Formula & Symmetry & Case & Theory & Remark & Result \\
\hline
monoclinic Br$_3$Cl$_3$Cs$_2$Ge$_2$ & Cm & +2.4% biaxial strain in the (001) plane & DFT (LDA) & - & calculated minimum direct band gap 0.511 eV \\
MoSe$_4$W & - & 2D form, +3.6% uniaxial strain in its plane, at right angles to a shortest lattice vector & DFT-PBEsol & - & strain-induced change in total energy 13.32 meV atom⁻¹; uniaxial stress (tension positive) 3.838 N/m \\
Ba2PbTiO6 & Fm-3m & - & DFT (LDA) & - & atomic volume 13.6 Å³ per atom \\
CdHgS2 & P-4m2 & - & PBE+D3 & - & wavenumber of the lowest-lying optical phonon at the Brillouin zone centre (negative if imaginary) 30.40 1/cm \\
B2 CuZr & - & +3% biaxial strain in the (111) plane, other dimensions held & DFT-PBE & - & mean nearest-neighbour (NN) spacing 2.832 Å; shortest center-to-vertex distance in the Zr coordination polyhedron 2.832 Å; longest Zr–neighbour distance in the first coordination sphere 2.908 Å \\
cubic O$_3$W & Pm-3m & +1.6% uniaxial strain along [001], other dimensions held & DFT-PBEsol & - & wavenumber of the lowest-lying optical phonon at the Brillouin zone centre (negative if imaginary) -346.4 1/cm \\
trigonal CdS$_2$Zn & P3m1 & - & Stillinger-Weber (force field) & - & atomic volume 22.1 Å³ per atom \\
trigonal MgO$_3$Zn$_2$ & P3m1 & - & DFT-PBEsol & without LO-TO splitting & highest-frequency Γ mode without LO–TO splitting 620 1/cm \\
InGa2As2Sb & P3m1 & +4.5% biaxial strain in the (0001) plane, other dimensions held & DFT-PBEsol & doubtful & density of states within about 0.2 eV of the Fermi energy 0.045 states/eV per atom \\
rhombohedral Mo$_2$Ru$_3$ & R-3m & - & RPBE & - & calculated VBM–CBM gap 0.00 eV \\
tetragonal CoMoNi & I4mm & - & DFT-PBE & - & net spin moment 0.39 μ_B/atom \\
monoclinic Ge$_3$PdRu$_3$Si & Pm & - & DFT-PBEsol & - & calculated VBM–CBM gap 0.00 eV \\